Calculated properties

compound & space group & method & result \\
\hline
S9Sc4Y2 & P-3c1 & DFT (r2SCAN) & shear modulus 33.9 GPa; Young's modulus 89.6 GPa; Poisson ratio 0.32; density 3.17 g/cm³; hydrostatic bulk modulus 82.4 GPa; universal anisotropy index 0.16 \\
Au5Ca2Pt5 & Pmmm & DFT (r2SCAN) & absorption of a small sphere in water (400 to 700 nm) 17 μm²/μm³; absorption of a small sphere in water (700 to 1350 nm) 4.4 μm²/μm³ \\
LiPuS4U & Imma & r²SCAN+rVV10 & field gradient Vzz (Li) 0.02 ×10²¹ V/m² \\
Ba2RhIr & R3m & r²SCAN+rVV10 & interband ε2 (0.5 eV) 9.3; interband ε2 (0.75 eV) 15; interband ε2 (1 eV) 16; interband ε2 (1.25 eV) 17; interband ε2 (1.5 eV) 19; interband ε2 (2 eV) 12 \\
antiperovskite AlCSc3 & - & DFT (r2SCAN) & mean Bader charge (Sc) 1.53 e; mean Bader charge (Al) -2.22 e; mean Bader charge (C) -2.38 e \\
C18H16N2S2 & P-1 & r²SCAN+rVV10 & mean Bader charge (C) 0.02 e; mean Bader charge (H) 0.05 e; mean Bader charge (N) -0.68 e; mean Bader charge (S) 0.09 e \\
Ba4Ir3NbO12 & R-3m & hybrid DFT (HSE06) & computed band gap 1.20 eV \\
PrNi3 & R-3m & DFT (r2SCAN) & states at the Fermi level 0.75 per eV per atom \\